Compound; Case; Method; Remark; Quadrupole coupling C_Q of ¹⁷O [MHz]
amorphous oxide of In and Zn in the atomic ratio 1:2; "O atom (bonded to 4 Zn; to 5 Zn without the defect; 3.43 Å from the defect) at interstitial H (charge -1; as a hydroxyl; nearest metals Zn at 2.2 Å, Zn at 2.4 Å, Zn at 2.5 Å, Zn at 2.5 Å and Zn at 2.6 Å)"; LAK on r2SCAN geometries; "such values missed their lab check; a learned potential made the glass; it may ionize in a larger cell; metals trap two of the electrons, and in HSE06 such forms are almost never as stable as charge +1; includes a lasting rearrangement of the glass"; -2.48